{"compound": "orthorhombic Zr₂SiGeTeSe", "space_group": "Pmm2, orthorhombic", "method": "HSE06 hybrid DFT", "mixing enthalpy with respect to P4mm Zr₂Si₂TeSe and P4mm Zr₂Ge₂TeSe [meV per atom]": 4.066}